Calculated properties

When Fe₂Mn in C2/m (-1.5% uniaxial deformation along [010]) is calculated with HSE03, the DOS within ~0.4 eV of E_F is 0.441 states/eV per atom and the highest spin moment of any atom is 3.379 μ_B.
When Ca₂Ag₂Ni₇Au in Pm is calculated with r²SCAN, the DOS within ~0.4 eV of E_F is 0.977 states/eV per atom.
When ScAg₂O₄ in I4₁/a (-1.5% uniaxial deformation along [001]) is calculated with r²SCAN (remark: doubtful: the average over energy may be far from the value at the Fermi level itself, and can even change the other way), the DOS within ~0.4 eV of E_F is 0.501 states/eV per atom.
We ran GGA-PBEsol on CoCu₁₁ in C2/m (biaxially strained by +4.5% in the (010) plane) and found that its DOS within ~0.4 eV of E_F is 0.544 states/eV per atom, its spin polarization P close to the Fermi level is -38.24 %, its highest spin moment of any atom is 1.345 μ_B, its E(ε) − E(0) is 37.82 meV/atom and its mean in-plane stress σ_∥ (positive = tensile) is 11.45 GPa.
We ran r²SCAN on Pd₇AuIn₄ in P-6m2 (at the lattice parameters of Ni₇AuIn₄) and found that its DOS within ~0.4 eV of E_F is 0.305 states/eV per atom.
When NbMn₂Ga in Fm-3m (ISPIN = 1) is calculated with r²SCAN, the DOS within ~0.4 eV of E_F is 1.408 states/eV per atom and the energy relative to the FM-initialized state is 553.2 meV per Mn atom.
We ran r2SCAN+D3(BJ) on lithium gallium diselenide (LiGaSe₂) in P4/nmm (ordered, space group Pccm, 0% unlike pairs) and found that its DOS within ~0.4 eV of E_F is 0.604 states/eV per atom and its total energy with respect to the Ibam-ordered phase is 373.3 meV/atom.
When Mn₂CoSi₃ in Cmmm (+4.5% uniaxial deformation along [100]) is calculated with OFR2, the DOS within ~0.4 eV of E_F is 0.465 states/eV per atom and the highest spin moment of any atom is 1.974 μ_B.
We ran r2SCAN+rVV10 on NbMoTe₄ in P-3m1 (biaxially strained by -1% in the (0001) plane) and found that its DOS within ~0.4 eV of E_F is 0.456 states/eV per atom, its E(ε) − E(0) is 2.567 meV/atom and its mean in-plane stress σ_∥ (positive = tensile) is -1.455 GPa.
When NbMo₁₅ in Pm-3m is calculated with r²SCAN, the DOS within ~0.4 eV of E_F is 0.564 states/eV per atom.
We ran GGA-PBEsol on WCo₂Pt in I4/mmm (at a pressure of 5 GPa) and found that its DOS within ~0.4 eV of E_F is 1.061 states/eV per atom and its highest spin moment of any atom is 0.617 μ_B.
When Ti₂Co₃NiAl₁₀ in Amm2 (-0.8% uniaxial deformation along [010]) is calculated with GGA-PBEsol, the DOS within ~0.4 eV of E_F is 0.453 states/eV per atom, the E(ε) − E(0) is 0.645 meV/atom and the uniaxial stress (tension positive) is -2.042 GPa.
When Hf₃TiSe₅Te₃ in P3m1 (+0.8% uniaxial deformation along [1-100]) is calculated with HSE06+D3(BJ) (remark: doubtful), the DOS within ~0.4 eV of E_F is 0.178 states/eV per atom.
We ran LDA (VWN) on Zr₃InN₂ in P6₃/mmc (at a pressure of 16 GPa) and found that its DOS within ~0.4 eV of E_F is 0.476 states/eV per atom.
We ran GGA-PBEsol on HfMn₂Ni₉ in P4/mmm (-1.5% uniaxial deformation along [100]) and found that its DOS within ~0.4 eV of E_F is 0.951 states/eV per atom, its spin polarization P close to the Fermi level is 17.26 %, its highest spin moment of any atom is 3.147 μ_B, its E(ε) − E(0) is 1.492 meV/atom and its uniaxial stress (tension positive) is -2.612 GPa.
When Sr₄Hf₃RuO₁₂ in P4/mmm (at the lattice parameters of Ba₄Hf₃RuO₁₂) is calculated with GGA-PBEsol, the DOS within ~0.4 eV of E_F is 0.193 states/eV per atom, the spin polarization P close to the Fermi level is -7.32 % and the highest spin moment of any atom is 1.045 μ_B.
When Li₃MgRu₄Zn₄ in Cm is calculated with r²SCAN, the DOS within ~0.4 eV of E_F is 0.449 states/eV per atom, the Hill-averaged shear modulus G_H is 36.37 GPa, the Hill Young's modulus E_H is 99.28 GPa, the ν_VRH is 0.365, the longitudinal sound speed in the polycrystalline material is 4.841 km s⁻¹ and the isotropic aggregate V_S is 2.232 km s⁻¹.
When Pt₉AuSn₂ in P4/mmm (+3% biaxial (001) strain at constant perpendicular cell length) is calculated with GGA-PBEsol, the DOS within ~0.4 eV of E_F is 0.860 states/eV per atom, the E(ε) − E(0) is 40.17 meV/atom and the mean in-plane stress σ_∥ (positive = tensile) is 12.50 GPa.
When Ni₇AgIn₄ in Imm2 (at a pressure of 2.5 GPa) is calculated with GGA-PBEsol, the DOS within ~0.4 eV of E_F is 0.688 states/eV per atom.
When W₃ZrS₆Te₂ in Imm2 is calculated with rev-vdW-DF2, the DOS within ~0.4 eV of E_F is 0.410 states/eV per atom.
We ran BEEF-vdW on Fe₂Ni₉Pb in P4/mmm (at the lattice parameters of Fe₂Ni₉Ge) and found that its DOS within ~0.4 eV of E_F is 0.800 states/eV per atom, its spin polarization P close to the Fermi level is -46.48 % and its highest spin moment of any atom is 2.876 μ_B.
When Fe₇Co₃PdNi₃ in P4mm is calculated with GGA-PBEsol, the DOS within ~0.4 eV of E_F is 0.993 states/eV per atom, the spin polarization P close to the Fermi level is -44.91 % and the highest spin moment of any atom is 2.771 μ_B.
When NbW₃S₅Te₃ in P3m1 (+3% biaxial (0001) strain at constant perpendicular cell length) is calculated with LDA, the DOS within ~0.4 eV of E_F is 0.261 states/eV per atom.
When Fe₃CoNi₈ in Cmmm is calculated with mBEEF, the DOS within ~0.4 eV of E_F is 0.527 states/eV per atom, the spin polarization P close to the Fermi level is -48.15 % and the highest spin moment of any atom is 3.103 μ_B.